Calculated properties

Formula  System  Functional  Remark  Rh 3d5/2 XPS peak position on a Fermi-referenced binding-energy scale calibrated with one measured line [eV]  Rh 3d5/2 core-level shift with respect to the substrate line [eV]
clean (111) surface of rhodium  surface Rh atom (bonded to 9 Rh, and to O of the adsorbate; 0.1 Å above the adsorbate-free surface's top heavy atom) beside the adsorbed product of the step W(CO)5* → W(CO)4* + CO* (earlier: W(CO)6 dissociates at its bond to CO), coverage 1.01 per nm²  PBEsol ΔSCF on r2SCAN+rVV10 geometries  its lab check passed, but had no case like this; the product may have lower forms  306.82  -0.40